Calculated properties

formula	space group	system	functional	remark	maximum zone-center phonon frequency (no LO-TO splitting) [cm⁻¹]
AlMo5	Cmmm, #65	-	HSE06	without LO-TO splitting	325
SnHg4Se5	I-4	on the lattice of SnCd4Se5	HSE06	without LO-TO splitting	170